Simulation summary

r2SCAN meta-GGA gives NbP₃O₁₀ [P2₁, monoclinic] an ε_inf of 2.70, a lowest zone-center optical phonon frequency of 44 cm^-1 and a top of the phonon spectrum at Γ with the LO–TO correction applied of 1375 cm^-1.
r2SCAN meta-GGA gives Na₃SCl [P6₃mc, hexagonal] an ε_inf of 2.63.